DFT results

freestanding ZrO₂ membrane with (112) faces and 8 cation layers, derived from the tetragonal P42/nmc polymorph, indexing cell 3.6 Å × 3.6 Å × 5.2 Å, H₂O uptake of 2 per 37 Å² per side / r2SCAN+rVV10 (remark: not checked against measurements; it may have no barrier to the lower form; only metastable) / mean d(M–O_3c) at the surface: 2.10 Å / average Bader charge of 3-fold coordinated surface O: -1.32 e / average bond length of surface OH bonded to 1 metal atom: 1.99 Å / ⟨q_Bader⟩ of μ_1-OH at the surface: -0.67 e / mean surface M–(μ_3-OH) distance: 2.35 Å / average Bader charge on surface OH groups coordinated to 3 metal atoms: -0.70 e
unsupported (101) nanosheet comprising 8 cationic layers of orthorhombic Pca21-HfO₂, polar along c, peroxide formed by adding 3 O to each face of the 36 Å² cell / r2SCAN+rVV10 (remark: not checked against measurements; it may have no barrier to the lower form; only metastable) / mean cation–O bond length for 3-coordinate O on the negatively polarized surface: 2.06 Å / average partial charge (Bader) of O with cation coordination number 3 at the negative polar surface: -1.27 e / mean bond length of peroxide O bound to 1 cation (at the polarization's negative face): 2.01 Å / mean Bader charge of peroxide O bound to 1 cation (at the polarization's negative face): -0.56 e / mean bond length of peroxide O bound to 2 cations (at the polarization's negative face): 2.19 Å / mean Bader charge of peroxide O bound to 2 cations (at the polarization's negative face): -0.65 e